Computed values

* Ta2C (tantalum hemicarbide) (No. 164), diffusion of interstitial F: PBEsol on rescaled r2SCAN geometries (remark: not checked against measurements) migration barrier for diffusion in three dimensions (without zero-point energy) 5.20 eV, migration barrier for diffusion in three dimensions (with zero-point energy from r2SCAN) 5.19 eV
* TiSi2 (titanium disilicide) (No. 63), diffusion of interstitial N: r²SCAN (remark: not checked against measurements; an unconverged hop may be higher) migration barrier for diffusion in three dimensions (without zero-point energy) 1.50 eV, migration barrier for diffusion in three dimensions (with zero-point energy) 1.47 eV
* WC (tungsten carbide) (No. 187), diffusion of interstitial P, resting state: P_C + kicked-out C: RPBE on rescaled r2SCAN geometries (remark: not checked against measurements; the small cell strains the interstitial, raising its energy; the small cell strains the saddle, raising its energy; one hop wasn't confirmed by a DFT saddle, so a barrier may be higher) migration barrier for diffusion in three dimensions (without zero-point energy) 4.45 eV, migration barrier for diffusion in three dimensions (with zero-point energy from r2SCAN) 4.45 eV
* CoSi2 (cobalt disilicide) (No. 225), diffusion of interstitial P, resting state: P_Co + kicked-out Co: r2SCAN+rVV10 on rescaled r2SCAN geometries (remark: not checked against measurements; reaching this path from the most stable site may cost more) migration barrier for diffusion in three dimensions (without zero-point energy) 2.85 eV, migration barrier for diffusion in three dimensions (with zero-point energy from r2SCAN) 2.84 eV